Computed values

We ran r²SCAN on the (0 0 1) surface of platinum silver oxide PtAgO2 (P2/m) (t_film = 14.0 Å) (remark: doubtful) and found that its work function is 5.64 eV.
We ran r²SCAN+rVV10 on a free-standing 2D crystal of VTaCSe2 (P3m1) (2 layers thick) (remark: doubtful) and found that its work function is 4.91 eV.